First-principles data

| Crystal | Symmetry | Case | Functional | d<sub>min</sub>(Ga–N) at peak stress (neighbor pairs of the unstrained lattice) [Å] | Length of the longest original Ga–N bond at the stress maximum [Å] |
|---|---|---|---|---|---|
| GaN | F-43m | in shear on (111) along [11-2], other stresses relaxed | r2SCAN | 1.94 | 2.04 |